First-principles data

Compound, Space group, Case, Theory, Formation enthalpy [eV per atom]
As1 Br1 Eu2, R-3m, -, PBE, -1.58
Cu1 Pt2 Zn1, R-3m, spin polarization neglected, r²SCAN, -0.40
Au1 Na3 O2, Ibam, -, r²SCAN, -1.20
Hg1 Te4 Tl2, Fddd, -, r²SCAN+rVV10, -0.17